First-principles data

Crystal; Case; Theory; Remark; Result
bare, unpassivated NiSi(010) (space group No. 62, Pnma setting, b shortest); "Cl atom (bonded to Si of the surface; Cl-surface Si 2.12 Å) of reacted GeCl4 (split into Cl3Ge (on Ni and Si) and Cl (on Si)), coverage 0.89 per nm²"; PBEsol ΔSCF on r2SCAN+rVV10 geometries; "its lab check passed, but had no case like this; the thin slab distorts; the surface is metastable, as it has a lower form; other products may be lower"; core-level Cl 2p3/2 binding energy (from the Fermi level, calibrated to one measured line) 198.66 eV
OH-terminated amorphous Al2O3 (7.2 OH nm⁻²); "Cl atom (in a molecule with no bond to the surface; bonded to Si; accepting an H bond from O) of intact adsorbed SiMe3Cl, coverage 0.90 per nm²"; PBEsol ΔSCF on r2SCAN+rVV10 geometries; "its lab check passed, but had no case like this; one small patch, and a learned potential made the glass; the surface is metastable, as it has a lower form; at best metastable, as a reacted form is lower"; core-level Cl 2p3/2 binding energy (from the vacuum level of the adsorbate-free surface, calibrated to one measured line) 204.68 eV
clean Ru(0001) surface; Cl atom (bonded to Si, and to Ru of the surface) of intact adsorbed SiCl2, coverage 0.99 per nm²; PBEsol ΔSCF on r2SCAN+rVV10 geometries; "its lab check passed, but had no case like this; at best metastable, as a reacted form is lower"; core-level Cl 2p3/2 binding energy (from the Fermi level, calibrated to one measured line) 198.76 eV
dried amorphous SiO2, with strained, exposed Si and 1.4 free OH per nm²; "Cl atom (in Cl3Hf; bonded to Hf; one of 3 alike) of the adsorbed product of the step O-H* + HfCl4 → O-HfCl3* + HCl, coverage 0.69 per nm²"; HSE06 ΔSCF on r2SCAN+rVV10 geometries; "its lab check passed, but had no case like this; one small patch, and a learned potential made the glass; the surface is metastable, as it has a lower form; the product may have lower forms"; core-level Cl 2p3/2 binding energy (from the vacuum level of the adsorbate-free surface, calibrated to one measured line) 205.39 eV
clean Rh(111) surface; "Cl atom (in CH3Cl2Si; bonded to Si, and to Rh of the surface; one of 2 alike) of reacted SiMeCl3 (split into CH3Cl2Si (on Rh) and Cl (on Rh)), coverage 1.01 per nm²"; PBEsol ΔSCF on r2SCAN+rVV10 geometries; "its lab check passed, but had no case like this; other products may be lower"; core-level Cl 2p3/2 binding energy (from the Fermi level, calibrated to one measured line) 199.05 eV
clean amorphous InGaZnO4; Cl atom (bonded to B, and to Zn of the surface) of intact adsorbed BCl3, coverage 0.86 per nm²; HSE06 ΔSCF on r2SCAN+rVV10 geometries; "its lab check passed, but had no case like this; one small patch, and a learned potential made the glass; partly dissociated, with a bond stretched by over 18%; at best metastable, as a reacted form is lower"; core-level Cl 2p3/2 binding energy (from the vacuum level of the adsorbate-free surface, calibrated to one measured line) 205.20 eV
Si0.5Ge0.5(100) with every Si–Ge dimer saturated by OH (on Si) and H (on Ge), adjacent dimers in a row oppositely oriented; "Cl atom (in ClMoO2; bonded to Mo) of the adsorbed product of the step O-H* + MoO2Cl2 → O-MoO2Cl* + HCl, coverage 0.82 per nm²"; r2SCAN ΔSCF on r2SCAN+rVV10 geometries; "its lab check passed, but had no case like this; one random arrangement of the alloy; the product may have lower forms; less sure, as electrons probably drifted into a level that the hole pulls down"; core-level Cl 2p3/2 binding energy (from the vacuum level of the adsorbate-free surface, calibrated to one measured line) 204.26 eV
bare Si(100) in the p(2×2) buckled-dimer reconstruction; "Cl atom (bonded to Si of the surface; 1.7 Å above the adsorbate-free surface's top heavy atom; one of 2 alike) of reacted InCl3 (split into In (on Si) and 3 × Cl (on Si)), coverage 0.85 per nm²"; HSE06 ΔSCF on r2SCAN+rVV10 geometries; "its lab check passed, but had no case like this; other products may be lower"; core-level Cl 2p3/2 binding energy (from the vacuum level of the adsorbate-free surface, calibrated to one measured line) 204.03 eV
monoclinic HfO2(-111) hydroxylated to 2.3 bridged and 2.3 terminal OH groups/nm²; Cl atom (bonded to Hf of the surface) of reacted SiCl2 (split into ClSi (on Hf and O) and Cl (on Hf)), coverage 0.76 per nm²; PBEsol ΔSCF on r2SCAN+rVV10 geometries; "its lab check passed, but had no case like this; other products may be lower"; core-level Cl 2p3/2 binding energy (from the vacuum level of the adsorbate-free surface, calibrated to one measured line) 202.94 eV
pristine RuAl (110) facet; "Cl atom (in ClIn; bonded to In, and to Ru of the surface) of reacted InCl3 (split into ClIn (on Ru) and 2 × Cl (on Al and Ru)), coverage 1.00 per nm²"; RPBE ΔSCF on r2SCAN+rVV10 geometries; "its lab check passed, but had no case like this; other products may be lower"; core-level Cl 2p3/2 binding energy (from the Fermi level, calibrated to one measured line) 198.19 eV
clean Cu(111) surface; "Cl atom (bonded to 3 Cu of the surface; one of 2 alike) of reacted InCl3 (split into ClIn (on Cu) and 2 × Cl (on Cu)), coverage 1.14 per nm²"; r2SCAN ΔSCF on r2SCAN+rVV10 geometries; "its lab check passed, but had no case like this; other products may be lower"; core-level Cl 2p3/2 binding energy (from the Fermi level, calibrated to one measured line) 198.26 eV
bare GaN(10-10); "Cl atom (in Cl2MoO2; bonded to Mo, and to Ga of the surface) of reacted MoO2Cl2 (split into ClMoO2 (on Ga and N) and Cl (on Ga)), coverage 1.01 per nm²"; r2SCAN ΔSCF on r2SCAN+rVV10 geometries; "its lab check passed, but had no case like this; other products may be lower"; core-level Cl 2p3/2 binding energy (from the vacuum level of the adsorbate-free surface, calibrated to one measured line) 203.90 eV